{"compound": "HfZrO4", "space_group": "Pc", "system": "Ge_Hf center, total spin moment of 1 μB in the +1 charge state and 0 μB in the 0 charge state", "method": "HSE06", "remark": "from an extrapolated curve; such barriers missed their lab check, and real ones can be far lower", "Eb (Marcus), electron capture, q = +1 [eV]": 2.36}